First-principles data

CsI, (110) film, about 11 Å thick, with Tl for the outermost Cs; DFT (PBE); average nearest-neighbor distance ⟨dNN⟩ 3.557 Å; out-of-plane distance between the outermost atoms 7.625 Å; distance from a substituted site to the nearest host atom in the film 3.437 Å
CaTiN₂ in I-42d; DFT (PBEsol); enthalpy of formation -1.5 eV per atom
In₃GaAlP₅ in Imm2, (010) slab, 6.0 Å thick; r2SCAN meta-GGA; electron affinity 4.9 eV
NaLi₂Cu₃Cl₆ in P31m; DFT (PBE) (remark: doubtful); hole effective mass (harmonic mean over directions) 1.477 m_0